Calculated properties

formula & symmetry & method & result \\
\hline
Sc$_{4}$Bi$_{2}$PSe & P2/m, no. 10 & r²SCAN & interband ε2 (0.5 eV) 9.5; interband ε2 (0.75 eV) 9.8; interband ε2 (1 eV) 11; interband ε2 (1.25 eV) 12; interband ε2 (1.5 eV) 12; interband ε2 (2 eV) 12 \\
Ba$_{2}$InUS$_{6}$ (barium indium uranium sulfide) & P2$_{1}$/c, no. 14 & r2SCAN+rVV10 & largest spin moment within a sphere 1.17 μB; mean spin splitting in the top 1 eV of filled states 0.013 eV; mean spin splitting in the bottom 1 eV of empty states 0.009 eV; best other order less best altermagnet 0.1 meV per magnetic atom \\